{"formula": "V₁₂Co", "sg": "R3̄m", "xc": "DFT-r2SCAN", "net magnetic moment [μB/atom]": 0.04}
{"formula": "Rb3Ce(BO3)2", "sg": "P-3m1", "xc": "r2SCAN+U", "net magnetic moment [μB/atom]": 0.08}
{"formula": "Rb₂Ni₂ZrSe₄", "sg": "P1̄", "xc": "DFT-r2SCAN", "net magnetic moment [μB/atom]": 0.00}
{"formula": "La4CoRu3Si4", "sg": "P-4m2", "xc": "DFT-r2SCAN", "net magnetic moment [μB/atom]": 0.00}
{"formula": "CsRbCoI₄", "sg": "P2₁/m", "xc": "r2SCAN+U+rVV10", "net magnetic moment [μB/atom]": 0.00}
{"formula": "CsRb₂MoCl₈", "sg": "P2/m", "xc": "r2SCAN+U+rVV10", "net magnetic moment [μB/atom]": 0.17}
{"formula": "ScZr₃Al₈", "sg": "R3m", "xc": "DFT-r2SCAN", "net magnetic moment [μB/atom]": 0.03}
{"formula": "BaCaRu₂O₈", "sg": "R3̄", "xc": "DFT-r2SCAN", "net magnetic moment [μB/atom]": 0.00}
{"formula": "LiCr₂PaO₈", "sg": "I4̄m2", "xc": "DFT-r2SCAN", "net magnetic moment [μB/atom]": 0.00}
{"formula": "MnZrS₃", "sg": "P2₁/m", "xc": "DFT-r2SCAN", "net magnetic moment [μB/atom]": 0.00}
{"formula": "delafossite CuCrO₂", "xc": "r2SCAN+U", "net magnetic moment [μB/atom]": 0.00}
{"formula": "Mg₂MnRuAs₂", "sg": "Ibam", "xc": "DFT-r2SCAN", "net magnetic moment [μB/atom]": 0.00}
{"formula": "CsRbNpO4", "sg": "I4mm", "xc": "DFT-r2SCAN", "net magnetic moment [μB/atom]": 0.00}
{"formula": "CeMnON", "sg": "Pmc2₁", "xc": "DFT-r2SCAN", "net magnetic moment [μB/atom]": 0.00}
{"formula": "AgMnInTe₃", "sg": "Cm", "xc": "r2SCAN+rVV10", "net magnetic moment [μB/atom]": 0.00}
{"formula": "Sc₁₁Pt₄In₉", "sg": "Cmmm", "xc": "DFT-r2SCAN", "net magnetic moment [μB/atom]": 0.03}
{"formula": "Mn₂NbTe₃", "sg": "P2₁/m", "xc": "r2SCAN+rVV10", "net magnetic moment [μB/atom]": 0.00}
{"formula": "RbTcH₂Cl₈", "sg": "P1̄", "xc": "r2SCAN+rVV10", "net magnetic moment [μB/atom]": 0.17}
{"formula": "LaIrSbO₆", "sg": "P312", "xc": "DFT-r2SCAN", "net magnetic moment [μB/atom]": 0.11}
{"formula": "BaCoO₃", "sg": "C2", "xc": "r2SCAN+U", "net magnetic moment [μB/atom]": 0.07}
{"formula": "MnF₄", "sg": "Pnma", "xc": "r2SCAN+U+rVV10", "net magnetic moment [μB/atom]": 0.00}
{"formula": "K₄NaCu₃F₁₂", "sg": "Im3̄m", "xc": "DFT-r2SCAN", "net magnetic moment [μB/atom]": 0.00}
{"formula": "CaNi₂Pt", "sg": "R3̄m", "xc": "DFT-r2SCAN", "net magnetic moment [μB/atom]": 0.25}
{"formula": "Ba₂V₂OSe₂F₂", "sg": "I4/mmm", "xc": "DFT-r2SCAN", "net magnetic moment [μB/atom]": 0.00}